Co3Zr on top of amorphous zirconia / r2SCAN (remark: a learned potential made the glass; this method failed a lab check: effective work function on HfO₂) / effective workfunction Φ_eff: 4.011 eV
crystalline NbZrC2 on top of amorphous alumina / r2SCAN (remark: a learned potential made the glass; this method failed its lab check) / effective workfunction Φ_eff: 3.857 eV